Computed values

crystal & case & functional & remark & stable charge with the Fermi level at the VBM of amorphous Al2O3 [e] & stable charge with the Fermi level at the CBM of amorphous Al2O3 [e] \\
\hline
an O vacancy near the interface of amorphous Al2O3 on amorphous SiO2 & 5.9 Å into the amorphous SiO2 from interface 2, at a site bonded to 2 Si & HISS & one site in one model; shallow levels aren't counted & 2 & 0.00 \\